DFT results

## gas-phase reaction MoCp2 + SiF(OH)(OSiH3)2 → MoH(OSiF(OSiH3)2)Cp2, second reactant: a molecular model of a silanol beside a fluoride; surface modeled: silica
ωB97X-D3(BJ) results
reaction entropy at 298 K and 1 bar: -234.2 J/(mol K)
zero-point contribution to the reaction enthalpy: 11.0 kJ/mol

## reaction SnCl₂(g) + SiHCl₃(g) → Sn(SiCl₃)Cl(g) + HCl(g)
ωB97X-D3(BJ) results
reaction entropy at 298 K and 1 bar: -4.1 J/(mol K)
zero-point contribution to the reaction enthalpy: -6.5 kJ/mol

## reaction HfI₄(g) + SiHCl₃(g) → Hf(SiCl₃)I₃(g) + HI(g)
ωB97X-D3(BJ) results
remark: an atom bridges the metal and another atom in the product
reaction entropy at 298 K and 1 bar: 2.7 J/(mol K)
zero-point contribution to the reaction enthalpy: -9.5 kJ/mol

## gas-phase reaction HCl + Si(CH3)(OSiH3)3 → CH4 + SiCl(OSiH3)3, second reactant: a molecular model of a methyl; surface modeled: a low-k organosilicate
ωB97X-D3(BJ) results
reaction entropy at 298 K and 1 bar: 9.1 J/(mol K)